We ran r2SCAN+rVV10 on Mo (100)/BaZrO3 (100) and found that its shortest distance across is 2.05 Å and its interface dipole is 1.39 eV.
When Co2Si (001)/AlSb (110) is calculated with r2SCAN+rVV10, the shortest distance across is 2.23 Å and the interface dipole is 0.468 eV.